## Co1 Cs4 F3 O2 (space group P4/nmm, No. 129)
DFT-r2SCAN results
net spin moment: 0.0 μ_B/atom

## F6 Mg1 Tl2 (space group Imma, No. 74)
DFT-r2SCAN results
net spin moment: 0.0 μ_B/atom

## Cs5 F9 Sr2 (space group C2/m, No. 12)
DFT-r2SCAN results
net spin moment: 0.0 μ_B/atom

## KLi2AlF6 (space group Cmcm)
DFT-r2SCAN results
net spin moment: 0.0 μ_B/atom

## Be1 O3 Si1 (space group Pbcm, No. 57)
DFT-HSE06 results
net spin moment: 0.0 μ_B/atom

## ErMoB3 (space group P21/m)
DFT-PBE results
remark: 4f moments left out
net spin moment: 0.0 μ_B/atom

## boron nitride (space group Amm2, No. 38)
DFT-r2SCAN results
net spin moment: 0.0 μ_B/atom

## Al1 Mn2 Ni4 Si1 (space group P4/mmm, No. 123)
DFT-r2SCAN results
net spin moment: 1.2 μ_B/atom

## O6 Th1 W1 Zn1 (space group P-1, No. 2)
DFT-r2SCAN results
net spin moment: 0.0 μ_B/atom

## Gd2 I1 Mn2 (space group P63/mmc, No. 194)
r²SCAN+rVV10 results
net spin moment: 0.0 μ_B/atom

## Pb1 Si1 Te4 Tl2 (space group I-42m, No. 121)
r²SCAN+rVV10 results
net spin moment: 0.0 μ_B/atom

## Cs1 Fe1 I3 (space group P63/mmc, No. 194)
r²SCAN+rVV10 results
net spin moment: 0.0 μ_B/atom

## beta′-NdMg7 (space group Pmmn, No. 59)
DFT-PBE results
remark: 4f moments left out
net spin moment: 0.0 μ_B/atom

## zinc sulfate (space group F-43m, No. 216)
DFT-HSE06 results
net spin moment: 0.0 μ_B/atom

## Cs1 Lu1 O2 (space group R3m, No. 160)
r²SCANh results
net spin moment: 0.0 μ_B/atom

## α-PdBi2 (space group C2/m, No. 12)
DFT-PBE results
net spin moment: 0.0 μ_B/atom

## Li2CdSiO4 (space group I-42m)
DFT-r2SCAN results
net spin moment: 0.0 μ_B/atom

## LiF (space group Fm-3m)
r²SCAN+rVV10 results
net spin moment: 0.0 μ_B/atom

## Cu1 Se3 Ti1 Tl1 (space group Cmcm, No. 63)
DFT-HSE06 results
net spin moment: 0.0 μ_B/atom

## Au1 Cl1 Cs1 F2 (space group C2/m, No. 12)
r²SCAN+rVV10 results
net spin moment: 0.0 μ_B/atom

## Ni2 O4 Pt1 (space group Cmmm, No. 65)
r²SCAN+U results
net spin moment: 0.0 μ_B/atom

## sodium antimonate (space group Fd-3m, No. 227)
DFT-PBEsol results
net spin moment: 0.0 μ_B/atom

## Ca1 Nb3 O6 (space group Immm, No. 71)
DFT-r2SCAN results
net spin moment: 0.0 μ_B/atom

## cubic Ba2BiTaO6 (space group Fm-3m)
r²SCANh results
net spin moment: 0.0 μ_B/atom